DFT results

- H on the O sublattice at the 180° domain boundary on (010) in polar orthorhombic HfO₂ (Pca2_1, No. 29), tetragonal order parameter of equal sign on both sides, polar layers in registry, charge q = +1, defect at (0.25, 0.75, 0.25) referred to the nonpolar parent cell, O site (CN 3), 53 Å² of wall per defect, wall moves by O shifting within its tetrahedral cation cage: r2SCAN+rVV10 (remark: not checked against measurements; uncorrected for its images' field, which can attract the wall) barrier to the wall stepping through the defect in the more favorable direction 0.117 eV, energy barrier for the DW to step through the point defect, hard direction of motion 0.117 eV, overall energy barrier for the domain wall to pass the defect, easier direction 0.308 eV, highest overall energy barrier for domain-wall motion past the defect in the harder direction 0.315 eV
- a vacancy of Ga paired with O in place of N at the 180° domain wall on (10-10) in wurtzite GaN, the zigzag inversion boundary IDB*, charge -2, defect at (0.333, 0.667, 0) and (0.333, 0.667, -0.5) of the non-polar parent's cell, one defect per 99 Å² of wall, wall moving held flat: r2SCAN on r2SCAN+rVV10 geometries (remark: not checked against measurements; the defect partly reverses its neighbours; uncorrected for its images' field, which can attract the wall) barrier to the wall stepping through the defect in the more favorable direction 2.121 eV, energy barrier for the DW to step through the point defect, hard direction of motion 2.690 eV, overall energy barrier for the domain wall to pass the defect, easier direction 3.708 eV, highest overall energy barrier for domain-wall motion past the defect in the harder direction 4.715 eV